DFT results

PBEsol run on 2-atom Ta cluster on α-cristobalite SiO₂(101) at 4.9 F nm⁻², unreacted with the surface (remark: the same calculation in r2SCAN+rVV10 missed its lab check; an atom lies within the surface; rests on an intact structure that is metastable against reacting with the surface) finished: energy of the heaped or upright form less the flat-lying form = 0.94 eV
RPBE run on 6-atom W cluster on TiN(111) capped by 1 ML O occupying the N sites of the following layer, unreacted with the surface (remark: the same calculation in r2SCAN+rVV10 missed its lab check; an idealized termination) finished: energy of the heaped or upright form less the flat-lying form = -0.75 eV